When Na₂SrHfO₄ in P2/c (temperature: 300) is calculated with Boltzmann equation in PET-MAD, on a structure that the potential relaxed and DFT didn't, the share of the lattice thermal conductivity that is tunnelling between modes at 300 K by the Boltzmann equation in a learned potential is 9 %, the share of the heat-carrying phonons' scattering that is by four-phonon collisions at 300 K by the Boltzmann equation in a learned potential is 11 % and the free path beyond which half of the heat is carried at 300 K by the Boltzmann equation in a learned potential is 21.3 nm.
Experimentally, LiZnSb (P63mc) has a density of 5.222 g/cm³ (GaGeLi type). When hexagonal LiZnSb in P63mc is calculated with r2SCAN, the density is 5.31 g/cm³, the energy above competing phases is -45 meV/atom and the cohesive energy is 2.32 eV/atom.